{"formula": "AgMgIrF6", "sg": "P-31c", "case": "at 600 K", "xc": "r²SCAN", "v_median of heat carriers along the axis of largest κ [km s⁻¹]": 1.3, "median τph (heat carriers, highest-κ direction) [ps]": 2.2}
{"formula": "tetragonal zinc orthotitanate", "case": "at T = 300 K", "xc": "r²SCAN", "size of cubic forces relative to harmonic forces in per cent for classical thermal motion": 17, "percent 4-phonon contribution to τ⁻¹ of heat-carrying phonons": 9, "percentage of lattice thermal conductivity from wave-like tunnelling": 14}
{"formula": "orthorhombic Zr3O3N2", "sg": "#63", "case": "at T = 600 K", "xc": "r²SCAN", "size of cubic forces relative to harmonic forces in per cent for classical thermal motion": 18, "percent 4-phonon contribution to τ⁻¹ of heat-carrying phonons": 9, "percentage of lattice thermal conductivity from wave-like tunnelling": 10}
{"formula": "triclinic LiFe(PO4)(OH) (lithium iron hydroxyphosphate)", "sg": "#2", "case": "at T = 300 K", "xc": "r2SCAN+U", "phonon frequency below which 50% of the heat is carried for a grain size of 100 nm [cm^-1]": 95, "phonon frequency below which 90% of the heat is carried for a grain size of 100 nm [cm^-1]": 198}
{"formula": "monoclinic Y2Cl3 (yttrium sesquichloride)", "sg": "#12", "xc": "r2SCAN+rVV10", "remark": "without LO-TO splitting", "top zone-centre optical mode [cm^-1]": 267}
{"formula": "LaAuIn", "sg": "P-62m", "xc": "r²SCAN", "root-mean-square displacement of lanthanum along the c axis at 298 K [Å]": 0.094, "u_rms of La perpendicular to c at 298 K [Å]": 0.092, "root-mean-square displacement of gold along the c axis at 298 K [Å]": 0.099, "u_rms of Au perpendicular to c at 298 K [Å]": 0.101, "root-mean-square displacement of indium along the c axis at 298 K [Å]": 0.096, "u_rms of In perpendicular to c at 298 K [Å]": 0.095}
{"formula": "scheelite-type YVO4", "sg": "I41/a", "xc": "r²SCAN", "mean vibrational wavenumber of the Y sublattice [cm^-1]": 175, "mean vibrational wavenumber of the V sublattice [cm^-1]": 406, "mean vibrational wavenumber of the O sublattice [cm^-1]": 441}
{"formula": "orthorhombic BaZnTe2O7", "sg": "#40", "case": "at T = 600 K", "xc": "r²SCAN", "lattice contribution to the thermal conductivity [W/mK]": 1.8, "isotopically pure κph [W/mK]": 1.8, "κ_lat (grain size 100 nm) [W/mK]": 1.6, "lattice contribution to the thermal diffusivity [mm²/s]": 0.68, "ρc_v [MJ/(m³ K)]": 2.70, "anharmonic linewidth/frequency (heat-capacity-weighted, %)": 5.6}